{"formula": "a-InGaZnO4 (low density, 5.53 g/cc)", "case": "O atom (neighbours In at 2.03 Å (which has 6 O), In at 2.04 Å (5 O), In at 2.19 Å (5 O)), defect-free, quenched sample 4, 1 eV broadening, energy scale calibrated to ZnO's measured peak", "xc": "r²SCAN with half a core hole", "remark": "such values missed their lab check; a learned potential made the glass", "O K-edge NEXAFS peak position (5th of 5) [eV]": 545.0}